Calculated properties

Q: What does r²SCAN+rVV10 give for S at the O position (site 3 of 3) in Y₃BiO₃ (P1̄) (1 in 12)?
A: The substitution energy is 2.7 eV.

Task: estimate the PBEsol result for the (001) surface of Au4Ag3Sn2 (C2/m) (17.1 Å film).
Answer: density of states within about 0.2 eV of the Fermi level 0.318 states/eV per atom

Task: estimate the LDA result for the (100) surface of InBi (I4/m) (12.0 Å film).
Answer: calculated band gap 0.0 eV

Q: What does LAK give for LiAlO2 (I41/amd)?
A: The calculated smallest direct gap is 7.803 eV.

Task: estimate the HSE06+D3(BJ) result for NbMoS₃Se (Cm).
Answer: calculated band gap 0.0 eV

Q: What does r2SCAN give for a neutral N interstitial in Pt6AgSn (P4/mmm) (32-atom cell)?
A: The largest shift of a host atom is 0.240 Å.

Task: estimate the PBEsol result for a neutral Pu monovacancy in fcc PuH₂ (24-atom cell, H-rich) (remark: not the ground state).
Answer: formation energy 1.7 eV

Task: estimate the r2SCAN result for a (101̄0)-oriented surface of RuCoNi₂ (R3̄m) (6.6 Å film).
Answer: magnetic moment 1.0 μB per atom

Q: What does rMS-RPBEl give for a (10-10) film of ZrAuIn (about 12 Å thick (on the ordered crystal's own axes), with Ag for the outermost Au)?
A: The density of states within about 0.2 eV of the Fermi level is 0.770 states/eV per atom.

Q: What does HSE06 give for a (100)-oriented surface of Cs₂SnBr₄I₂ (I4/mmm) (7.9 Å film)?
A: The mean distance to the nearest neighbour is 2.941 Å, the distance between the film's outermost nuclei is 7.635 Å and the shortest distance between two atoms is 2.604 Å.

Task: estimate the PBEsol result for Al at the Ge position in La₂Ni₂GeAs (P6̄m2) (1 in 4).
Answer: density of states within about 0.4 eV of the Fermi level 0.736 states/eV per atom

Q: What does vdW-DF-C09 give for Sr₃Ir₄Sn₄ (I4̄2m)?
A: The density of states within about 0.4 eV of the Fermi level is 0.482 states/eV per atom.

Q: What does LDA give for Re at the Mn position (site 1 of 2) in Ti₄Mn₃Rh (Pmmm) (1 in 12)?
A: The density of states within about 0.4 eV of the Fermi level is 0.923 states/eV per atom, the spin polarisation near the Fermi level is -22.41 %, the net spin moment of the cell is 3.579 μB and the largest spin moment on one atom is 0.638 μB.

Task: estimate the r²SCAN+SOC result for a neutral Sc-on-Pt antisite (next to 12 Pt) in ScPt7 (Fm-3m) (32-atom cell).
Answer: density of states within about 0.4 eV of the Fermi level 0.872 states/eV per atom

Q: What does vdW-DF-cx give for a (100) film of ScAu₈Ag₂ (about 14 Å thick (on the ordered crystal's own axes), with Cu for the outermost Ag) (remark: doubtful)?
A: The density of states within about 0.2 eV of the Fermi level is 0.282 states/eV per atom.

Task: estimate the r2SCAN result for a (100)-oriented surface of IrCoNi₂Al₄ (I4mm) (8.0 Å film).
Answer: surface energy 2.0 J/m²

Q: What does HSE06 give for the (100) surface of Al2BP2As (I-4m2) (3.6 Å film)?
A: The calculated band gap is 2.5 eV.

Task: estimate the r2SCAN result for a (101)-oriented surface of Rh₂In₂Sn (P4/mbm) (11.4 Å film).
Answer: density of states within about 0.2 eV of the Fermi level 0.478 states/eV per atom

Task: estimate the optPBE-vdW result for a (010)-oriented surface of Ag₂In₅Sn (Cm) (6.4 Å film) (remark: doubtful).
Answer: density of states within about 0.2 eV of the Fermi level 0.354 states/eV per atom

Q: What does r2SCAN give for a neutral Ga monovacancy (site 2 of 3) in Ga₅AlN₆ (C222) (24-atom cell) (remark: doubtful: the cell isn't fully relaxed)?
A: The calculated widest gap near the Fermi level is 0.715 eV and the calculated gap between filled and empty levels is 0.113 eV.

Task: estimate the r²SCAN+rVV10 result for Se at the F position (next to 1 Hf and 1 Li) in Li₂CaHfF₈ (I4̄) (1 in 32).
Answer: net spin moment of the cell 1 μB and largest spin moment on one atom 0.541 μB

Q: What does r2SCAN give for a (112̄0)-oriented surface of Li₄CaSb₂ (R3̄m) (9.3 Å film)?
A: The surface energy is 0.6 J/m².

Task: estimate the r2SCAN result for a (110)-oriented surface of V₂MoAu (P4/mmm) (8.8 Å film).
Answer: density of states within about 0.2 eV of the Fermi level 1.068 states/eV per atom

Q: What does r2SCAN give for a (010)-oriented surface of La₈AgSn₂ (C2/m) (8.0 Å film)?
A: The work function is 3.0 eV.

Q: What does r2SCAN give for a neutral Zn-on-La antisite (next to 4 Si and 3 Zn) in La2ZnSi (P21/m) (32-atom cell)?
A: The mean outward shift of the defect site's first shell of neighbours is 0.038 Å and the largest shift of a host atom is 0.555 Å.

Task: estimate the PBEsol result for MnFe₃Co₃ (Fmm2).
Answer: density of states within about 0.4 eV of the Fermi level 1.185 states/eV per atom, spin polarisation near the Fermi level -20.36 % and largest spin moment on one atom 2.560 μB

Task: estimate the SCAN+rVV10 result for Ba₃Pb₅Si₄O₁₆ (Pm) (remark: doubtful: it includes the strain energy of another functional's geometry).
Answer: formation energy -2.6 eV per atom

Task: estimate the vdW-DF-cx result for NbAu₂ (P6/mmm).
Answer: density of states within about 0.4 eV of the Fermi level 0.383 states/eV per atom

Task: estimate the HSE06 result for Pt₄Ag₂Se₇S (C2) (close pair).
Answer: density of states within about 0.4 eV of the Fermi level 0.421 states/eV per atom

Q: What does r2SCAN give for a (101̄0)-oriented surface of Ti₂ZnN MAX phase (5.2 Å film)?
A: The work function is 3.8 eV.

Task: estimate the r²SCAN+SOC result for the (0001) surface of Ti2Pd2Sn (R-3m) (4.7 Å film).
Answer: work function 4.3 eV

Q: What does r²SCAN+D3(BJ)-ATM give for a neutral O vacancy in Ti6Sn2O (Fm-3m) (36-atom cell, from the pure elements)?
A: The formation energy is 5.2 eV.